DFT results

[r2SCAN+U+rVV10] α-FeSO3·3H2O: iron 3d occupation number per atom = 6.2, occupied Fe 3d band center relative to the valence band maximum = -3.17 eV, hydrogen 1s occupation number per atom = 0.4, occupied H 1s band center relative to the valence band maximum = -8.81 eV, sulfur 3p occupation number per atom = 2.1, occupied S 3p band center relative to the valence band maximum = -6.15 eV
[DFT-r2SCAN] Ag2O (silver oxide) (Cmcm, No. 63): silver 4d occupation number per atom = 9.8, occupied Ag 4d band center relative to the valence band maximum = -3.54 eV, oxygen 2p occupation number per atom = 5.1, occupied O 2p band center relative to the valence band maximum = -3.74 eV
[DFT-r2SCAN] GaAl2Ge (R3m, No. 160): gallium 4s occupation number per atom = 1.1, mean energy of the filled gallium 4s states measured from the Fermi level = -6.39 eV, gallium 4p occupation number per atom = 2.3, mean energy of the filled gallium 4p states measured from the Fermi level = -3.68 eV, aluminum 3p occupation number per atom = 1.8, mean energy of the filled aluminum 3p states measured from the Fermi level = -4.67 eV
[DFT-r2SCAN] RhSnSbO6 (P42nm, No. 102): rhodium 4d occupation number per atom = 7.2, occupied Rh 4d band center relative to the valence band maximum = -2.21 eV, tin 5s occupation number per atom = 0.6, occupied Sn 5s band center relative to the valence band maximum = -8.04 eV, tin 5p occupation number per atom = 0.9, occupied Sn 5p band center relative to the valence band maximum = -5.68 eV